Simulation summary

| compound | symmetry | theory | result |
|---|---|---|---|
| rhombohedral PbLu2Br2 | R-3m | rVV10 | elastic constant C33 35.31 GPa; elastic constant C44 12.55 GPa; Poisson's ratio ν_H in the Hill approximation 0.278 |
| tetragonal AuMgBa | P4/nmm | PBEsol | elastic constant C33 21.55 GPa; elastic constant C44 14.13 GPa; Poisson's ratio ν_H in the Hill approximation 0.315; longitudinal sound speed in the polycrystalline material 2.410 km s⁻¹; polycrystalline transverse sound velocity 1.252 km s⁻¹; θ_D from elastic constants 136.2 K |